Simulation summary

Task: estimate the LDA result for a neutral Bi-on-Se antisite defect (3-fold site) in a sheet of AgP2BiSe6 (30-atom host supercell, chemical potentials taken from the elemental phases) (remark: doubtful: it includes the strain energy of another functional's geometry).
Answer: formation energy E_f 0.96 eV

Q: What does PBE give for a neutral Hf-on-Be antisite defect (site 2 of 3) in ordered Be5Hf0.5Zr0.5 (P6/mmm) (36-atom host supercell, chemical potentials taken from the elemental phases)?
A: The formation energy E_f is 4.15 eV.

Task: estimate the HSEsol result for a (0001) slab of ilmenite-type MgTiO3 (9.2 Å slab).
Answer: IP 6.83 eV

Task: estimate the LDA result for a freestanding sheet of titanium molybdenum telluride (TiMoTe4) (Pmn21) (number of layers: 2).
Answer: density of states N(E) averaged over approximately EF ± 0.2 eV 0.662 states/eV per atom

Task: estimate the PBEsol result for a (100) slab of hafnium cobalt nickel silicide (HfCoNiSi2) (I-4m2) (5.5 Å slab).
Answer: surface energy γ 2.64 J/m²

Q: What does HSE06 give for a sheet of Pd2TeSe2S (remark: doubtful: the step to a band edge, which was taken from another method's bands, may not hold here)?
A: The calculated band-gap energy is 1.90 eV.

Q: What does vdW-DF2 give for a freestanding sheet of molybdomenite (PbSeO3) (thickness 1 layer)?
A: The E_form is -0.80 eV per atom.

Q: What does PBE+D3(BJ) give for a freestanding sheet of ordered MoSSe0.5Te0.5 (Pm) (thickness 1 layer)?
A: The average nearest-neighbour interatomic distance is 2.480 angstrom, the vertical height h between the lowest and highest atoms is 3.457 angstrom, the lattice parameter a is 3.271 angstrom and the b is 5.649 angstrom.